Computed values

## Ti6IrCu (No. 139)
LAK results
remark: doubtful: it includes the strain energy of another functional's geometry
formation enthalpy: -0.3 eV/atom

## MoSnO2 (No. 156)
rev-vdW-DF2 results
formation enthalpy: -1.3 eV/atom

## K2LaReN4 (No. 82)
PBEsol results
formation enthalpy: -0.7 eV/atom

## TaNbInC (No. 164)
r²SCAN results
formation enthalpy: -0.5 eV/atom

## HgInPTe (No. 160)
PBEsol+D3(BJ) results
remark: doubtful: it includes the strain energy of another functional's geometry
formation enthalpy: -0.1 eV/atom

## La2Li3AlSn4 (No. 115)
HSE06 results
remark: doubtful: it includes the strain energy of another functional's geometry
formation enthalpy: -0.7 eV/atom

## Rb2HCl (No. 123)
HSE06 results
formation enthalpy: -1.1 eV/atom

## lead metasilicate (No. 221)
RPA@r2SCAN results
formation enthalpy: -2.0 eV/atom
lab value: PbSiO3 (monoclinic, P2/c): formation enthalpy = -1146 kJ/mol

## Ir2HgGa (No. 131)
SevenNet-0 (machine-learned potential) results
formation enthalpy: 0.1 eV/atom

## Zr4TiRuN6 (Amm2)
TM results
remark: doubtful: it includes the strain energy of another functional's geometry
formation enthalpy: -1.3 eV/atom

## fluorite-type SiO2 (Fm-3m)
LDA results
formation enthalpy: -2.0 eV/atom
lab value: SiO2 (phase not stated): formation enthalpy = -910.9 kJ/mol (298 K)

## B5Al3PSb7 (No. 25)
HSE06 results
remark: doubtful: it includes the strain energy of another functional's geometry
formation enthalpy: 0.2 eV/atom

## NiGeSe2 (No. 129)
r2SCAN+rVV10 results
formation enthalpy: 0.0 eV/atom

## RhAg7 (Fm-3m)
LDA results
remark: doubtful: it includes the strain energy of another functional's geometry
formation enthalpy: 0.1 eV/atom

## AgCuIn2Se2Te2 (No. 5)
LDA results
formation enthalpy: -0.2 eV/atom

## Cs2PdF3Cl (No. 38)
PBEsol results
formation enthalpy: -2.0 eV/atom

## BaAg2SnSe4 (No. 112)
r²SCAN results
remark: doubtful: the cell's symmetry or starting geometry may have kept it from a lower structure
formation enthalpy: -0.7 eV/atom

## Hg7Ag2 (P-31m)
PBEsol results
formation enthalpy: 0.0 eV/atom

## ordered Sn0.4Ge0.6Te (No. 71)
MS-B86bl results
formation enthalpy: -0.1 eV/atom

## Bi7SbSe12 (No. 6)
r2SCAN+D3(BJ) results
formation enthalpy: -0.4 eV/atom

## ZrSnO4 (No. 25)
LAK results
remark: doubtful: it includes the strain energy of another functional's geometry
formation enthalpy: -2.9 eV/atom

## NdRh6Ge4 (No. 187)
SevenNet-0 (machine-learned potential) results
formation enthalpy: -0.8 eV/atom

## RbLiCdSe2 (No. 119)
SevenNet-0 (machine-learned potential) results
formation enthalpy: -1.0 eV/atom

## lithium hexafluorogermanate (No. 146)
HSE06 results
formation enthalpy: -2.8 eV/atom